Simulation summary

Compound  Symmetry  System  Functional  Result  experiment
zinc telluride  -  -0.5% biaxial strain in the (001) plane  PBEsol  mean lattice thermal conductivity at 300 K 22.43 W/(m K); lattice thermal conductivity across the c axis at 300 K 22.33 W/(m K); lattice thermal conductivity along the c axis at 300 K 22.63 W/(m K); mean lattice thermal conductivity at 300 K with a single isotope of each element 23.67 W/(m K)  unstrained ZnTe (F-43m): thermal conductivity 0.18 W/(cm K) (300 K, lattice part); unstrained ZnTe (cubic, F-43m): thermal conductivity 0.18 W/(cm K) (300 K)
MgZn2O3  Pmn21  -  PET-MAD-S 1.6 (machine-learned potential)  mean lattice thermal conductivity at 300 K 28.25 W/(m K); mean lattice thermal conductivity at 300 K with a single isotope of each element 30.35 W/(m K)  -